DFT results

m-HfO$_2$, nearest-neighbor $\mathrm{V_{O}}$–$\mathrm{Zr_{Hf}}$ pair, charge -1, spin 1/2, on the O site with 4 Hf at a mean 2.20 Å, about C1 symmetry, nucleus: O with 4 Hf at 2.12 to 2.26 Å, 3.89 Å from the atom with the most spin by DD-PBE0 on HSE06 geometries → isotropic hyperfine parameter a for ¹⁷O -4.77 MHz, A$_{dip}$(¹⁷O) (A∥ = A$_{iso}$ + 2A_dip) -3.14 MHz, eQV_zz/h at the ¹⁷O nucleus -1.35 MHz, Voronoi atomic spin population ρ 0.041 electrons
Mo interstitial in a-TeO$_2$, charge q = +3, average of all cells by r2SCAN (remark: a learned potential made the glass) → QTAIM charge of Mo at the start of migration 2.44 e, net spin moment at the start of migration 1 μ_B, d$_{min}$(Mo–X), X = any atom, migration initial state 1.72 angstrom, host strain energy at the start of the migration path 9.39 eV
cleavage of oxygen from surface-bound MoOCl$_3$, with MoCl$_3$ and O both staying adsorbed, on Mo$_5$Si$_3$(110) terminated by silicon by RPBE//rev-vdW-DF2 (remark: the barrier may be far too high, as the path may not begin at the reactant's lowest pose) → transition-state energy referenced to the vapour-phase reactant -0.92 eV
vapor-phase ligand metathesis of Si(CH$_3$)(OCH$_3$)$_3$ with Al(CH$_3$)$_3$ giving Si(CH$_3$)$_2$(OCH$_3$)$_2$ and Al(CH$_3$O)(CH$_3$)$_2$ by PW6B95-D3(BJ)//ωB97X-D3(BJ) (remark: not checked against measurements) → ΔH$_{rxn}$ at 298 K -30.2 kJ mol⁻¹
aqueous conversion of [VO2(C2H4O2)2(H2O)2]⁺ (distorted octahedral, singlet, ligand bound by 2 carboxyl O, protonated at carboxyl O ×2) to [VO2(C2H4O2)2(H2O)]⁺ (trigonal bipyramidal, singlet, ligand bound by 2 carboxyl O, protonated at carboxyl O ×2), balanced by liquid water; ligand, in any protonation state: acetate by LC-ωPBE-D3(BJ)/SMD//B3LYP-D4 with no outer waters (remark: not checked against measurements) → standard Gibbs energy difference (products − reactants) at 25 °C 2.6 kJ mol⁻¹
InAl3As4 (P-43m), Ga on In's site, an ordered alloy by r2SCAN with HSE06 band edges → only stable charge state q 0.00 e
bilayer of GaSe-type GaInS2 (S-Ga-In-S from the bottom) on HfSe2 in AbC BccB stacking, stacking notation starts at the bottom, capitals mark anions, common in-plane lattice imposed on the layers by optB86b-vdW (remark: not checked against measurements) → electrostatic potential offset between vacuum plateaus (top minus bottom) -372.8 mV, interlayer C-mode frequency (rigid-layer approximation) 11.2 1/cm, interlayer breathing mode frequency in the rigid-layer approximation 27.5 1/cm
pristine gold (111) substrate, Cl atom (in Cl4Mo; bonded to Mo; Cl-Mo 2.31 Å) of the adsorbed product of the step MoCl5 → MoCl4* + Cl*, θ = 0.86 nm⁻² by r2SCAN on r2SCAN+rVV10 geometries (remark: the real surface's full reconstruction is left out; the product may have lower forms) → net Bader charge of the chlorine atom in the ground state -0.47 e, final-state Bader charge of Cl, including the core-hole charge 0.03 e, adsorbate Bader electron gain in the core-hole state (overstates charge transfer) 0.73
CoSi$_2$ (Fm$\bar{3}$m), point defect $\mathrm{Be_{Si}}$ by PBEsol on r2SCAN geometries (remark: not checked against measurements) → solution energy of Be relative to bulk Be and bulk Si 1.21 eV
amorphous Zn$_2$SiO$_4$ network, reaction Si-O + NH3 → Si-NH2 + H-O of one molecule with one Si-O bond, at one 1.65 Å bond picked for a low product, with the attacked Si bonded to 4 O, and the leaving O to 1 Si and 2 Zn at angles of 119° and 123° to the bond, in the product by r2SCAN+rVV10 (remark: a learned potential made the glass; other bonds change too) → net charge on the attacked Si by Bader partitioning 3.19 e, Bader effective charge of the departing O atom -1.27 e, net Bader charge on the reacting molecule's N -1.66 e, net Bader charge on the transferring H 0.62 e
a Si dangling bond (backed by three C) near the interface of SiO2 on the polar faces of 4H-SiC, 0.8 Å into the 4H-SiC from interface 1, the Si face, (0001), of 4H-SiC against SiO2, total charge 0, reaction: Si• + HCl → Si-Cl + H by HSE06 (remark: one path at one site in one model; an end point may not be fully relaxed; not checked against measurements) → E(separated products) − E(separated reactants) 1.70 eV
pristine platinum (111) substrate, C atom (in C11H10Co2O5; bonded to 2 C and 2 Co) of the adsorbed product of the step CCTBA → CO* + C11H10Co2O5* (CCTBA dissociates at its Co-C bond), θ = 0.94 nm⁻² by r2SCAN on r2SCAN+rVV10 geometries (remark: the program warned about the relaxation's electronic state; the product may have lower forms) → net Bader charge of the carbon atom in the ground state -0.23 e, final-state Bader charge of C, including the core-hole charge -1.14 e, adsorbate Bader electron gain in the core-hole state (overstates charge transfer) 0.96
N$_2$H$_4$* → 2 NH$_2$* step on Mo(321) bearing an adlayer of 1.2 C$_6$H$_6$/nm², supercell area of 1.67 nm² by RPBE//rev-vdW-DF2 (remark: not checked against measurements) → reaction energy E$_{rxn}$, non-interacting separate adsorbates -3.55 eV
V_O with added F near the a-La$_2$O$_3$/a-SiO$_2$ interface, in the amorphous La$_2$O$_3$, 1.8 Å away from interface 1 by HSE06 (remark: one site in one model; the defect moves or rebonds away from this site; a lower structure may be missing; includes a wider rearrangement of the stack; not checked against measurements) → binding energy (positive if bound) relative to interstitial F 5.2 Å into the amorphous La$_2$O$_3$, Fermi level at mid-gap of amorphous La$_2$O$_3$ 0.16 eV
rearranged form of bare β-Si3N4(0001), one impact of a neutral 50 eV Ar atom, incident along the normal, aimed at a point 0.1 Å from the highest atom, which is N, on a line that passes 0.10 Å from N at the top and 1.47 Å from Si 0.6 Å below the top, slab at 0 K by r2SCAN molecular dynamics (remark: not checked against measurements; the slab is thin for this impact; one trajectory, not a mean) → Ar kinetic energy after reflection 3.82 eV, fraction of incident energy retained by the reflected Ar 7.6 %, angle between the outgoing direction of the reflected Ar and the surface normal 16 °, total scattering angle of reflected Ar with respect to the incident beam direction 164 °
bare (100) face of diamond, reconstructed 2×1 with symmetric dimers, Cl atom (bonded to Hf; Cl-Hf 2.35 Å) of intact adsorbed HfCl4, θ = 0.99 nm⁻² by HSE06 ΔSCF on r2SCAN+rVV10 geometries (remark: its lab check passed, but had no case like this; a lower magnetic state wasn't used) → Cl 2p3/2 BE (vs. E$_{vac}$ of the adsorbate-free surface, one-point calibration to experiment) 204.19 eV
single germanium atom on the (0001) face of osmium by PBEsol (remark: the same calculation in r2SCAN+rVV10 missed its lab check on barriers) → surface migration energy by the hopping mechanism, easiest direction 0.251 eV
zinc-blende InP (F$\bar{4}$3m), point defect $\mathrm{Fe_{In}}$, charge -1, spin 2, about D2d symmetry, nucleus: In with 4 P at 2.56 Å, 8.34 Å from the atom with the most spin, mean of 4 alike by DD-PBE0 on HSE06 geometries → Voronoi atomic spin population ρ 0.002 electrons
baddeleyite (ZrO$_2$), nearest-neighbor $\mathrm{N_{O}}$–$\mathrm{Al_{Zr}}$ pair, charge +3, spin 1/2, on the O site with 3 Zr at a mean 2.09 Å, about C1 symmetry, nucleus: Zr with 6 O at 2.01 to 2.28 Å and 1 N at 2.86 Å, 2.86 Å from the atom with the most spin by HSE06 → ⁹¹Zr quadrupole coupling constant C$_Q$ 57.4 MHz, η$_Q$ 0.28, Voronoi atomic spin population ρ 0.014 electrons, s-projected spin magnetization within the atom's PAW sphere 0.001 electrons, N$_d$↑ − N$_d$↓ in the atom's PAW sphere 0.009 electrons
otherwise clean InAs(110), reaction Al(CH3)2* → AlCH3* + CH3* (decomposition of an adsorbed fragment; the group's CH3 moves to a surface In atom that is bonded to its site, and its Al atom bonds to a surface As atom that is two bonds from its site) at two bonded surface atoms (In-CH3 and As-Al(CH3)2), 1.57 nm² cell by RPBE//r2SCAN+rVV10 (remark: r2SCAN+rVV10 missed its lab check on barriers; the surface rearranged as it relaxed) → E$_a$ from the start of the path 0.84 eV, E$_a$,rev 0.18 eV
bare (010) face of beta-phase Ga$_2$O$_3$, reaction GaCl3(NMe3)2* + 3 H* (on O) → Ga vacancy holding 3 H + GaCl3(NMe3)2(g) at a top Ga atom (originally bonded to 3 O), 1.37 nm² supercell by ωB97M-V//r2SCAN+rVV10 (remark: not checked against measurements; a state may be metastable; the surface is metastable, as it has a lower form) → ΔE$_{des}$ of the etch product 2.49 eV
HfO$_2$/SiO$_2$ gate stack on Si(110), Hf atom (bonded to 5 O at 2.00 to 2.18 Å and 1 H at 2.04 Å; bonded to the added H; 4.0 Å into the amorphous HfO2 from the SiO2/HfO2 interface nearest the channel's lower face) at interstitial H (charge -1; 3.7 Å into the amorphous HfO2 from the SiO2/HfO2 interface nearest the channel's lower face) in a stack by PBEsol ΔSCF on HSE06 geometries (remark: atoms' shifts narrowly missed their lab check; one small model of the interface; includes a wider rearrangement of the stack; without the defect, a final state kept from drawing electrons into an empty level; a final state kept from drawing electrons into an empty level; the frozen core made Hf's shifts 21% too large in test molecules) → Hf 4f CLS vs. the same atom with the defect absent 0.11 eV, initial-state part of the defect-induced Hf 4f BE shift (same atom, with vs. without the defect) 0.27 eV, final-state contribution to the Hf 4f core-level shift relative to the same atom without the defect -0.16 eV
ferroelectric LiTaO3 (R3c), Sc on Li's site by r2SCAN with HSE06 band edges (remark: a further charge may be stable) → maximum stable charge state, q$_{max}$ 2 e, lowest stable charge state q 1 e
Ta2N (P-31m), dissolved Fe, rich limits set by the pure elements or spontaneous vacancies, ignoring other compounds by PBEsol on r2SCAN geometries (remark: the same calculation in r2SCAN missed its lab check) → activation energy for Ta-vacancy-mediated diffusion at equilibrium under Ta-rich conditions, referenced to the most stable site 5.53 eV, equilibrium activation energy for diffusion by the Ta vacancy mechanism, relative to its most stable site (N-rich limit) 3.95 eV
pristine Co(0001) slab, band of the skeletal bend at C bonded to two C, Co and N (mixed with the Co-C stretch of C bonded to two C, Co and N; the highest in wavenumber of 3 such; one mode per cell) at the reacting site after the step aniline → NHPh* + H* (aniline dissociates at a bond to H), 0.8 nm² surface cell by PBEsol (remark: such values missed their lab check in r2SCAN+rVV10; the product may have lower forms) → harmonic frequency ω 655 1/cm
OH-terminated α-cristobalite SiO$_2$(101) with 4.9 single Si-OH groups per nm², band of the O-H stretch of weakly hydrogen-bonded OH bonded to Si (the lower in wavenumber of 2 such; one mode per cell) at the reacting site before the step O-HfI3* + NH3 → O-HfI2(NH2)* + HI (earlier: HfI4 binds at O-H and loses I as HI), 1.6 nm² surface cell by PBEsol (remark: not checked against measurements; rough, from few k-points) → IR intensity per cell summed over both in-plane directions 810 km/mol
(OH + H)/Si(100)-(2×1) (one pair per dimer, all OH on one side of the row), N atom (in a molecule with no bond to the surface; bonded to 3 C; one of 2 alike) of intact adsorbed 1,3-dimethylimidazol-2-ylidene, θ = 0.85 nm⁻² by r2SCAN ΔSCF on r2SCAN+rVV10 geometries (remark: not checked against measurements; the surface is metastable, as it has a lower form; at best metastable, as a reacted form is lower) → initial-state part of the N 1s shift (relative to N bonded to 3 C in gaseous IMe) 1.51 eV
sapphire (Al$_2$O$_3$), point defect $\mathrm{Te_{O}}$, total magnetization (μB): 0 for q = +6, 1 for q = +5 by r2SCAN (remark: it has rearranged away from the named sites; the same atoms are lower as another defect; an unsure charge correction; such energies were too low in their lab check) → vertical transition energy for radiative electron capture, initial charge state +6 4.71 eV, E$_{opt}$ (vertical), hole photoionization to the valence band from charge +6 2.44 eV
amorphous La$_2$Si$_2$O$_7$ network, reaction Si-O + HBr → Si-Br + H-O of one molecule with one Si-O bond, scission of a representative 1.66 Å bond, with 4 O around the attacked silicon and 2 Si subtending 118° at the leaving oxygen by rev-vdW-DF2 on r2SCAN+rVV10 geometries (remark: barely checked against measurements; a learned potential made the glass; other bonds change too; probably about 0.2 eV too low, to judge by coupled cluster on molecules; the search is unsure in glasses with a metal; the highest of 3 saddles; includes the molecule's move from another atom, where it may react more easily; next to no barrier is left with zero-point energy; a higher saddle may lie on the way) → energy barrier relative to the most stable pre-reaction complex at the bond 0.07 eV
Ag interstitial in a-GeSe, E$_F$ − E$_{VBM}$ = E$_g$/2 by PBEsol on r2SCAN geometries (remark: not checked against measurements; a learned potential made the glass; no lower charge was tried) → thermodynamically stable charge state -1 e
the reaction CHCHCCHCCHCH* → CHCHCCHC* + C2H2* on Al/Cu-terminated η2-CuAl(001) (axes b < c < a) by harmonic transition-state theory on rev-vdW-DF2 (remark: this method missed its lab check on barriers) → log10 k$_{fwd}$ (s⁻¹) at 200 °C -9.4, log10 k$_{fwd}$ (s⁻¹) at 300 °C -5.4, log10 k$_{fwd}$ (s⁻¹) at 400 °C -2.7, log10 of the reverse rate coefficient in s⁻¹ per surface site at 300 °C, for unit coverages of the reacting species 3.3
elementary step SiH$_3$Cl* → SiH$_2$Cl* + H* on the F-precovered (5.1 per nm²) Si-terminated IrSi(011) surface, axes b < a < c, supercell area of 1.57 nm² by rev-vdW-DF2 (remark: this method missed its lab check on clean surfaces' barriers) → E$_{TS}$ − E(separately adsorbed products) 1.33 eV